Calculated properties

- OsLiNa4O6 (C2/m): r2SCAN meta-GGA field gradient Vzz (Os) 9.87 ×10²¹ V/m², field gradient's asymmetry (Os) 0.57
- BaAgAu (P-6m2), 197Au Mössbauer spectrum: r2SCAN meta-GGA quadrupole splitting (Au) 2.59 mm/s, field gradient Vzz (Au) 24.4 ×10²¹ V/m², field gradient's asymmetry (Au) 0.00
- Au2YSb (I4/mmm), 197Au Mössbauer spectrum: r2SCAN meta-GGA quadrupole splitting (Au) 0.04 mm/s
- L10 HgPt: r2SCAN meta-GGA field gradient Vzz (Pt) 11.8 ×10²¹ V/m², field gradient's asymmetry (Pt) 0.00, field gradient Vzz (Hg) -12.3 ×10²¹ V/m², field gradient's asymmetry (Hg) 0.00, quadrupole coupling size (Hg) 115 MHz, highest NQR line (Hg) 57.5 MHz
- Ag(111) on top of rhombohedral GeTe(11-20): r2SCAN+rVV10 with HSE06 band edges (remark: this method failed a lab check: a barrier's change between two metals on one substrate) hole barrier 0.13 eV
- Ca2Ba2Sb2S (I4/mmm): HSE06 with spin–orbit coupling undoped Seebeck coefficient (600 K) -109 μV/K, undoped Seebeck coefficient (900 K) -112 μV/K
- GaLa4N2 (Cmcm): r2SCAN meta-GGA plasma frequency 2.00 eV, rms Fermi velocity 2.39 ×10⁵ m/s, resistivity times mean free path 31.4 ×10⁻¹⁶ Ω m², lowest plasma frequency 1.36 eV, highest plasma frequency 2.35 eV, resistivity times mean free path along best axis 24.2 ×10⁻¹⁶ Ω m²
- IrMnCl6 (C2): r2SCAN+U+rVV10 states at Fermi level with spin-orbit coupling 0.19 per eV per atom
- W2Ag2O7 (P-1), W-site Ta, atomic position 2i: 0.23, 0.79, 0.05: r2SCAN with HSE06 band edges (remark: further charges may be stable) transition level above valence band (0/-1) 0.67 eV, transition level below conduction band (0/-1) 2.18 eV
- rhombohedral AlLaO3, vacancy on the Al sublattice neighboring La-site Sr: HSE06 hybrid DFT (remark: the host may rearrange around Sr_La–v_Al(0); a level of Sr_La–v_Al may be missing) transition level above valence band (0/-4) 1.35 eV, transition level below conduction band (0/-4) 4.11 eV
- Sc4Sn (Imma): r2SCAN meta-GGA Curie temperature 296 K, Curie Weiss temperature 591 K
- YLa3S6 (R-3), holes: r2SCAN with spin–orbit coupling Seebeck coefficient at 300 K (doping 1e+21 per cm³) 104 μV/K
- MnTa on amorphous SiO2: r2SCAN meta-GGA (remark: a learned potential made the glass) unrelaxed work of separation 2.045 J/m²
- Pt6FeZr (P4/mmm): r2SCAN with spin–orbit coupling magnetic anisotropy constant 0.66 MJ/m³, magnetic anisotropy energy 0.51 meV per magnetic atom
- Ru4MnCr (Amm2): r2SCAN with spin–orbit coupling orbital moments (spins along [0.19 1 0.07], Cr) 0.017 μB, orbital moments (spins along [0.19 1 0.07], Mn) 0.038 μB, orbital moments (spins along [1 0.84 −0.69], Cr) 0.006 μB, orbital moments (spins along [1 0.84 −0.69], Mn) 0.029 μB
- Y2(SO4)3 (R-3c), electrons: HSE06 with spin–orbit coupling (remark: The electrons are so heavy that they may hop rather than move in bands, which the calculation assumes) Seebeck coefficient at 600 K (doping 1e+18 per cm³) -787 μV/K, Seebeck coefficient at 600 K (doping 1e+19 per cm³) -589 μV/K, Seebeck coefficient at 600 K (doping 1e+20 per cm³) -392 μV/K, Seebeck coefficient at 600 K (doping 1e+21 per cm³) -207 μV/K
- TiGeO3 (I4/m): r2SCAN+U with spin–orbit coupling undoped carriers of each sign (900 K) 6.5e+14 per cm³
- CuN3 (I41/amd): GW (G0W0@r2SCAN) calculated band gap 2.24 eV; vs experiment: CuN3 (I41/a): band gap = 4.17 eV
- PaMgNa2Te4 (P2/m): r2SCAN+rVV10 volume 30.7 Å³/atom
- 4H-ZnSe, holes: r2SCAN with spin–orbit coupling highest power factor over relaxation time (900 K) 29 ×10¹⁰ W/(m K² s)
- NpAuFrSe3 (Cmcm): r2SCAN+rVV10 field gradient Vzz (Au) -9.46 ×10²¹ V/m², field gradient's asymmetry (Au) 0.05, quadrupole coupling size (Au) 125 MHz, highest NQR line (Au) 62.6 MHz
- VGaO4 (Cmcm), vanadium-site Mo, growth conditions giving the lowest defect formation energy: r2SCAN with HSE06 band edges (remark: further charges may be stable) formation energy with Fermi level at valence band top (charge +1) -2.25 eV
- SrMo(BO3)2 (R-3): r2SCAN with spin–orbit coupling magnetic anisotropy constant -4.02 MJ/m³, magnetic anisotropy energy -3.0 meV per magnetic atom
- ScHf2Ir3 (P4/mmm): r2SCAN meta-GGA quadrupole coupling size (Hf) 200 MHz, highest NQR line (Hf) 42.8 MHz